Calculated properties

| Crystal | Space group | Method | net magnetic moment μ [μB/atom] |
|---|---|---|---|
| CoIBr | I2<sub>1</sub>2<sub>1</sub>2<sub>1</sub> | PBE0 | 0.0 |
| layered perovskite Ag<sub>2</sub>La<sub>2</sub>Ti<sub>3</sub>O<sub>10</sub> | - | r2SCAN | 0.0 |